Relaxed structures from a DFT study of the aqueous cleavage of the Si-O bond of Si(NH2)3-OSiH3 (a cluster model of silicon oxynitride) by H2PO4⁻; 3 further explicit waters

They can include metastable forms and fragments. Learned potentials proposed many of the starting structures.

The reactants' complex (17 H, 3 N, 8 O, 1 P and 2 Si atoms, charge -1, singlet), relaxed in B3LYP-D4 in a continuum of water:
31
pbc="F F F"
N 0.238 0.071 1.642
Si 0.476 1.305 0.451
N -0.883 1.26 -0.591
N 1.979 0.901 -0.295
O 0.471 2.828 1.071
Si 1.35 4.019 1.785
O -2.791 -2.314 0.049
P -1.352 -2.542 -0.62
O -0.297 -2.367 0.57
O -1.268 -3.976 -1.055
O -1.123 -1.481 -1.672
O 1.521 -1.214 -2.236
O 1.459 -4.079 -1.967
O -3.14 0.241 0.759
H -0.561 0.211 2.264
H 1.048 -0.16 2.221
H -1.104 2.1 -1.124
H -0.967 0.42 -1.178
H 2.365 1.585 -0.948
H 2.731 0.588 0.323
H 2.697 4.103 1.168
H 0.633 5.301 1.595
H 1.494 3.742 3.236
H -0.136 -1.428 0.914
H -2.962 -1.36 0.306
H 0.542 -1.295 -2.111
H 1.77 -0.547 -1.554
H 1.613 -3.112 -2.021
H 0.524 -4.146 -1.673
H -3.942 0.632 0.381
H -2.384 0.712 0.311

The products' complex (17 H, 3 N, 8 O, 1 P and 2 Si atoms, charge -1, singlet), relaxed in B3LYP-D4 in a continuum of water:
31
pbc="F F F"
N -0.25 2.454 0.555
Si -0.191 0.758 0.742
N -2.035 0.634 0.06
N 1.652 0.895 1.355
O 0.892 0.176 -3.744
Si 0.629 1.679 -3.136
O -1.484 -2.063 -0.58
P 0.003 -1.823 -0.871
O 0.311 -0.276 -0.477
O 0.908 -2.695 -0.009
O 0.331 -1.914 -2.358
O -0.59 0.015 2.172
O -2.253 -2.174 1.951
O 2.466 -1.841 1.926
H 0.55 3.064 0.697
H -1.027 2.95 0.132
H -2.21 -0.357 -0.181
H -2.164 1.168 -0.805
H 1.756 1.489 2.184
H 2.013 -0.044 1.608
H 1.606 2.046 -2.079
H -0.746 1.833 -2.596
H 0.797 2.627 -4.268
H -2.752 0.945 0.72
H 2.277 1.274 0.637
H 0.672 -0.633 -3.167
H -1.254 -0.715 2.164
H -1.967 -2.264 0.995
H -1.844 -2.92 2.414
H 2.047 -2.108 2.757
H 1.856 -2.179 1.204

An intermediate (17 H, 3 N, 8 O, 1 P and 2 Si atoms, charge -1, singlet), relaxed in B3LYP-D4 in a continuum of water:
31
pbc="F F F"
N -1.26 -2.188 -0.028
Si 0.05 -0.852 -0.607
N 1.365 0.452 -1.246
N 0.794 -2.191 -1.842
O 1.21 -1.468 0.533
Si 1.452 -1.022 2.086
O -2.289 1.684 -0.565
P -1.977 0.975 0.769
O -0.54 0.283 0.562
O -1.787 1.961 1.922
O -2.971 -0.144 1.075
O -0.999 -0.391 -1.896
O 0.52 3.273 1.698
O -0.019 3.101 -1.098
H -0.894 -2.867 0.645
H -2.026 -1.661 0.438
H 0.944 1.398 -1.216
H 1.66 0.305 -2.215
H 0.327 -2.176 -2.754
H 1.795 -2.055 -2.014
H 0.268 -1.255 2.954
H 1.875 0.397 2.225
H 2.56 -1.868 2.609
H 2.217 0.482 -0.68
H 0.71 -3.143 -1.474
H 1.205 2.612 1.885
H -1.542 0.389 -1.649
H -0.344 2.777 1.824
H -1.685 -2.713 -0.795
H 0.269 3.272 -0.175
H -0.888 2.632 -0.973

An intermediate (17 H, 3 N, 8 O, 1 P and 2 Si atoms, charge -1, singlet), relaxed in B3LYP-D4 in a continuum of water:
31
pbc="F F F"
N -1.509 -1.034 1.364
Si -0.36 0.235 1.105
N -1.133 0.527 -0.666
N 0.367 -0.093 2.923
O -0.64 1.805 1.536
Si -0.18 3.371 1.406
O -0.677 -3.337 -0.142
P 0.245 -2.861 -1.411
O 1.505 -2.215 -0.814
O -0.59 -1.819 -2.174
O 0.518 -4.13 -2.185
O 1.138 -0.039 0.471
O 0.692 0.018 -3.617
O 1.912 1.613 -1.668
H -2.392 -1.015 0.857
H -1.673 -1.395 2.302
H -2.126 0.777 -0.646
H -1.027 -0.327 -1.259
H -0.301 0.104 3.676
H 0.689 -1.058 3.052
H 1.243 3.525 1.799
H -0.35 3.846 0.01
H -1.033 4.18 2.308
H -0.653 1.281 -1.164
H 1.181 0.505 3.092
H 1.335 -0.436 -4.182
H 1.292 -0.906 -0.058
H 0.242 -0.711 -3.099
H -0.942 -2.571 0.43
H 1.712 1.093 -0.86
H 1.515 1.071 -2.389

An intermediate (17 H, 3 N, 8 O, 1 P and 2 Si atoms, charge -1, singlet), relaxed in B3LYP-D4 in a continuum of water:
31
pbc="F F F"
N -1.541 0.412 0.554
Si -0.169 1.324 -0.072
N 1.389 0.58 -0.407
N 0.445 1.435 1.844
O -0.272 2.995 -0.055
Si -0.311 4.161 -1.21
O -0.859 -2.185 0.743
P 0.562 -2.377 1.47
O 0.667 -1.396 2.609
O 1.638 -2.011 0.34
O 0.721 -3.842 1.769
O -0.639 1.083 -1.744
O -0.738 -1.698 -2.202
O 0.52 -5.483 -0.395
H -2.344 0.343 -0.072
H -1.885 0.633 1.489
H 1.636 0.555 -1.396
H 1.549 -1.042 0.034
H -0.235 1.917 2.439
H 0.588 0.487 2.239
H -0.256 5.473 -0.521
H 0.851 4.049 -2.128
H -1.561 4.094 -2.009
H 2.193 0.931 0.113
H 1.323 1.95 1.945
H -1.142 -1.201 0.697
H -1.544 1.345 -1.962
H -0.691 -0.721 -2.093
H -0.737 -2.033 -1.287
H 0.591 -4.88 0.39
H 0.252 -4.9 -1.12

An intermediate (17 H, 3 N, 8 O, 1 P and 2 Si atoms, charge -1, singlet), relaxed in B3LYP-D4 in a continuum of water:
31
pbc="F F F"
N 0.584 -1.739 1.638
Si -0.444 -0.838 0.249
N 0.063 0.755 1.016
N -1.403 0.203 -1.084
O -1.81 -1.534 0.811
Si -3.358 -2.07 0.73
O 1.847 -0.035 -2.374
P 1.899 1.437 -1.856
O 2.235 1.398 -0.322
O 2.947 2.245 -2.617
O 0.474 2.049 -2.005
O 0.506 -1.513 -0.88
O 3.262 -0.659 1.002
O -0.828 3.358 -0.124
H 1.582 -1.462 1.571
H 0.549 -2.752 1.488
H -0.56 1.561 0.847
H 0.238 0.72 2.025
H -0.755 0.893 -1.548
H -1.77 -0.407 -1.821
H -3.987 -1.887 2.059
H -3.361 -3.506 0.367
H -4.114 -1.301 -0.29
H 1.001 1.057 0.529
H -2.199 0.74 -0.725
H 2.943 0.1 0.43
H 1.051 -0.898 -1.554
H 3.66 -1.288 0.382
H 0.265 -1.576 2.598
H -0.251 4.008 0.303
H -0.264 2.939 -0.843

An intermediate (17 H, 3 N, 8 O, 1 P and 2 Si atoms, charge -1, singlet), relaxed in B3LYP-D4 in a continuum of water:
31
pbc="F F F"
N -1.202 -2.222 -0.018
Si 0.11 -0.833 -0.68
N 1.265 0.404 -1.344
N 0.818 -2.292 -1.833
O 1.238 -1.419 0.524
Si 1.495 -0.934 2.057
O -2.116 1.902 -0.599
P -1.963 0.997 0.738
O -0.601 0.253 0.538
O -1.826 1.909 1.939
O -3.125 0.04 0.745
O -1.062 -0.534 -1.939
O 0.488 3.286 1.876
O 0.316 2.914 -0.942
H -0.842 -2.795 0.748
H -2.027 -1.716 0.332
H 0.715 1.981 -1.071
H 1.334 0.388 -2.362
H 0.326 -2.347 -2.729
H 1.804 -2.12 -2.045
H 0.336 -1.184 2.956
H 1.868 0.503 2.171
H 2.639 -1.726 2.587
H 2.217 0.322 -0.984
H 0.777 -3.221 -1.406
H 1.17 2.667 2.178
H -1.481 0.336 -1.859
H -0.364 2.775 1.951
H -1.538 -2.86 -0.743
H 0.49 3.129 0
H -1.259 2.397 -0.786

An intermediate (17 H, 3 N, 8 O, 1 P and 2 Si atoms, charge -1, singlet), relaxed in B3LYP-D4 in a continuum of water:
31
pbc="F F F"
N -1.053 -0.119 -0.953
Si 0.414 0.975 -0.576
N 1.929 0.125 -0.421
N 0.027 2.569 -0.102
O 0.581 1.299 -2.254
Si 1.43 2.188 -3.319
O 0.3 -2.023 1.781
P 0.446 -3.019 0.6
O 0.575 -4.454 1.046
O -0.647 -2.762 -0.44
O 1.868 -2.648 -0.106
O 0.12 0.458 1.258
O -2.17 -1.818 2.817
O -2.31 0.827 2.247
H -1.868 0.134 -0.385
H -1.332 -0.029 -1.934
H 2.608 0.287 -1.163
H 1.905 -1.671 -0.32
H -0.103 2.868 0.858
H -0.021 3.335 -0.765
H 1.029 1.807 -4.697
H 1.173 3.643 -3.136
H 2.893 1.959 -3.169
H 2.4 0.193 0.481
H -0.881 -1.155 -0.767
H 0.232 -0.551 1.474
H -0.765 0.712 1.651
H -2.76 -2.371 2.283
H -1.26 -1.962 2.429
H -2.381 1.33 3.072
H -2.38 -0.128 2.512
